tetragonal Pt3RhCu2Al6 (I4mm, #107), ε_biax = +2% in the (001) plane, all other strains zero by r²SCAN → lowest ω_opt(Γ) (< 0 if imaginary) 38.40 cm^-1
SrFePtP2 (I-4m2) by r²SCAN → computed bandgap 0.00 eV
Fe5Pb (P-3m1) by HSE → density of states N(E) averaged over approximately E_F ± 0.2 eV 0.270 states/eV per atom, spin polarization near the Fermi level -11.14 %, G_VRH 47.01 GPa, Young's modulus E in the Hill approximation 122.2 GPa, c11 205.9 GPa, c12 79.54 GPa
rhombohedral Cu2SnBr6 (R-3, #148), P = 2 GPa by HSE06+D3 → computed bandgap 1.69 eV
Ti6AlGaC2 (Fm-3m) by r²SCAN → D_calc 4.703 g/cm^3, average nearest-neighbor distance 2.253 angstrom, unit-cell parameter a 8.321 angstrom, avg. distance from Al to its 12 NNs 2.942 angstrom, avg. distance from Ga to its 12 NNs 2.942 angstrom
orthorhombic BaTiMnBi2O (Pmmm, #47) by r²SCAN (remark: doubtful) → volume per atom 24.3 Å^3/atom
rhombohedral LuGaO3 (R32, #155) by HSE → computed minimum vertical band gap 5.045 eV, harmonic average of the effective mass of holes over crystal directions 1.787 m_0
monoclinic InGa2Al3As4Sb2 (Cm, #8), uniaxial strain ∥ [100]: +3% by PET-OMAD-S (machine-learned potential) → strain-induced change in total energy 5.529 meV per atom, σ (uniaxial, tension positive) 2.320 GPa
rhombohedral Ba2FeCd (R3m, #160) by MACE-MPA-0 (machine-learned potential) → c44 3.40 GPa, maximum phonon frequency at Γ (simulation cell) 165.2 cm^-1, Hill-averaged Poisson ratio 0.305, polycrystalline longitudinal sound velocity 2.070 km s⁻¹, polycrystalline transverse sound velocity 1.096 km s⁻¹, θ_D from elastic constants 105.0 K
tetragonal CaZnAsF (P4/nmm, #129) by r²SCAN → heat of formation -2.07 eV/atom
Zn4S2SeTe (P-4m2) by PET-MAD-S 1.6 (machine-learned potential) → c44 40.95 GPa, Hill-averaged Poisson ratio 0.291, polycrystalline longitudinal sound velocity 4.600 km s⁻¹, polycrystalline transverse sound velocity 2.496 km s⁻¹, θ_D from elastic constants 293.9 K
trigonal LaSc2NS2 (P-3m1, #164) by MACE-MPA-0 (machine-learned potential) → volume per atom 17.7 Å^3/atom
L10 VPt, uniaxial strain ∥ [001]: -2% by r²SCAN (remark: without LO-TO splitting) → highest phonon wavenumber at q = 0 (without LO–TO splitting) 244 cm^-1
rhombohedral Sn2SiSe6 (R-3, #148) by HSE06+D3(BJ) → volume per atom 23.1 Å^3/atom
hexagonal BaGa2O4 (P6322, #182), with the lattice vectors of BaAl2O4 by HSE → computed bandgap 4.86 eV
L12 TiAl3, (001)-plane biaxial strain: +1% by HSE → density of states N(E) averaged over approximately E_F ± 0.2 eV 0.499 states/eV per atom, ⟨v_F⟩ 5.794 10⁵ m/s, strain-induced change in total energy 1.952 meV per atom, mean in-plane stress (negative in compression) 2.135 GPa
hexagonal ordered TiSe1.5Te0.5 (P-6m2, #187) by rMS-RPBEl → density of states N(E) averaged over approximately E_F ± 0.4 eV 0.555 states/eV per atom
tetragonal ordered NdP0.5Sb0.5 (P4/mmm, #123) by HSE06+SOC (remark: not the ground state) → total magnetic moment per atom 1.49 μ_B/atom
Ga4BSb5 (Imm2) by HSE → computed minimum vertical band gap 0.665 eV, harmonic average of the effective mass of holes over crystal directions 0.097 m_0
rhombohedral ordered Zn0.25Mg0.75S0.75Se0.25 (R3m, #160), (11-20)-plane biaxial strain: +1.5% by HSE → computed minimum vertical band gap 3.128 eV
tetragonal BeO (I4/m, #87), (001)-plane biaxial strain: +3% by HSE06+BSE → exciton binding energy (lowest direct state) 0.753 eV, lowest bright exciton energy 7.140 eV, n(589 nm) with excitonic effects 1.702; vs observed: unstrained BeO (hexagonal, P63mc): refractive index 1.72 (at 589 nm); unstrained BeO (wurtzite, P63mc): exciton binding energy 175 meV
trigonal ordered Cd0.125Hg0.375Zn0.5Se (P3m1, #156) by Stillinger-Weber (force field) → compression modulus 59 GPa
Mg4LaY (F-43m) by vdW-DF-C09 → volume per atom 26.1 Å^3/atom
trigonal Nb3ZrS5Te3 (P3m1, #156) by rVV10 → compression modulus 40 GPa
orthorhombic TiTa2Pt (Ama2, #40) by PET-OMAD-S (machine-learned potential) → G_VRH 98.47 GPa, Young's modulus E in the Hill approximation 253.8 GPa, Hill-averaged Poisson ratio 0.288, polycrystalline longitudinal sound velocity 4.649 km s⁻¹, polycrystalline transverse sound velocity 2.535 km s⁻¹, θ_D from elastic constants 331.4 K
orthorhombic Si4C3Ge (Pmm2, #25), (001)-plane biaxial strain: +1% by r²SCAN+SOC (remark: doubtful) → strain-induced change in total energy 2.443 meV per atom
In3NbO4 (Imm2) by GGA-PBEsol → lowest ω_opt(Γ) (< 0 if imaginary) 37.99 cm^-1, ⟨ε_∞⟩ 8.284, isotropically averaged refractive index n(λ → ∞) 2.878
hexagonal W4GaGeC2 (P-6m2, #187) by r²SCAN → volume per atom 13.3 Å^3/atom
hexagonal TiTaInC (P63mc, #186) by r²SCAN → density of states N(E) averaged over approximately E_F ± 0.2 eV 0.320 states/eV per atom
trigonal Ge7C9 (P3m1, #156) by GGA-PBEsol (remark: without LO-TO splitting) → highest phonon wavenumber at q = 0 (without LO–TO splitting) 958 cm^-1
monoclinic ordered AgInSe1.5S0.5 (Pm, #6), uniaxial strain ∥ [010]: +2% by PET-OMat-S (machine-learned potential) → volume per atom 28.5 Å^3/atom
tetragonal LaGa2Ge2 (I4/mmm, #139) by HSE → density of states N(E) averaged over approximately E_F ± 0.2 eV 0.283 states/eV per atom